With PBEsol+DMFT, we obtain for Co2Ag2CuRu [C2/m] a largest long-lived d-shell local moment in the paramagnetic state of 1.291 μ_B, a largest instantaneous d-electron local moment of 1.767 μ_B and a quasiparticle mass enhancement of 2.524.

Calculations on Ir3PtNi2 [P3m1] with PBEsol+DMFT yield a largest long-lived d-shell local moment in the paramagnetic state of 0.414 μ_B, a largest instantaneous d-electron local moment of 1.064 μ_B and a quasiparticle mass enhancement of 1.480.

Calculations on Fe2AgSe2 [I4/mmm] (on the lattice of Fe2TlSe2) with PBEsol+DMFT yield a largest long-lived d-shell local moment in the paramagnetic state of 2.461 μ_B and a largest instantaneous d-electron local moment of 2.721 μ_B.

With PBEsol+DMFT, we obtain for tetragonal CuPd5Mn2 [#139] a largest long-lived d-shell local moment in the paramagnetic state of 4.051 μ_B and a largest instantaneous d-electron local moment of 4.135 μ_B.

With PBEsol+DMFT, we obtain for HgMnTe2 [P3m1] (remark: not the ground state) a largest long-lived d-shell local moment in the paramagnetic state of 4.303 μ_B and a largest instantaneous d-electron local moment of 4.357 μ_B.

With PBEsol+DMFT, we obtain for hexagonal Co2Ge [#189] a largest long-lived d-shell local moment in the paramagnetic state of 0.558 μ_B, a largest instantaneous d-electron local moment of 1.494 μ_B and a quasiparticle mass enhancement of 1.902.

Calculations on double perovskite MoFeBa2O6 with PBEsol+DMFT yield a largest long-lived d-shell local moment in the paramagnetic state of 4.745 μ_B and a largest instantaneous d-electron local moment of 4.770 μ_B.

With PBEsol+DMFT, we obtain for tetragonal NiMn4Ta5 [#123] (+2% biaxial strain in the (001) plane) a largest long-lived d-shell local moment in the paramagnetic state of 0.199 μ_B, a largest instantaneous d-electron local moment of 1.772 μ_B and a quasiparticle mass enhancement of 1.255.

With PBEsol+DMFT, we obtain for rhombohedral RuFeK2O6 [#160] (-1.5% uniaxial strain along [0001], other dimensions held) a largest long-lived d-shell local moment in the paramagnetic state of 1.656 μ_B and a largest instantaneous d-electron local moment of 2.269 μ_B.

With PBEsol+DMFT, we obtain for tetragonal FeBeSi [#107] a largest long-lived d-shell local moment in the paramagnetic state of 0.000 μ_B and a largest instantaneous d-electron local moment of 1.534 μ_B.

Calculations on tetragonal Pt3RhSr2Si4 [#115] with PBEsol+DMFT yield a largest long-lived d-shell local moment in the paramagnetic state of 0.130 μ_B, a largest instantaneous d-electron local moment of 1.155 μ_B and a quasiparticle mass enhancement of 1.052.

With PBEsol+DMFT, we obtain for tetragonal Al3Ni2 [#139] (-2.4% uniaxial strain along [100]) a largest long-lived d-shell local moment in the paramagnetic state of 0.020 μ_B, a largest instantaneous d-electron local moment of 0.927 μ_B and a quasiparticle mass enhancement of 1.102.

With PBEsol+DMFT, we obtain for TiIn7 [Fm-3m] a largest long-lived d-shell local moment in the paramagnetic state of 0.565 μ_B, a largest instantaneous d-electron local moment of 1.788 μ_B and a quasiparticle mass enhancement of 1.241.

Calculations on tetragonal CuSrO2 (+0.75% uniaxial strain along [001]) with PBEsol+DMFT yield a largest long-lived d-shell local moment in the paramagnetic state of 0.169 μ_B, a largest instantaneous d-electron local moment of 0.751 μ_B and a quasiparticle mass enhancement of 1.617.

Calculations on tetragonal Pt2RhFe5 [#139] with PBEsol+DMFT yield a largest long-lived d-shell local moment in the paramagnetic state of 2.166 μ_B and a largest instantaneous d-electron local moment of 2.571 μ_B.

Calculations on ε-NbN (at 1.5 GPa) with PBEsol+DMFT yield a largest long-lived d-shell local moment in the paramagnetic state of 0.122 μ_B, a largest instantaneous d-electron local moment of 1.593 μ_B and a quasiparticle mass enhancement of 1.125.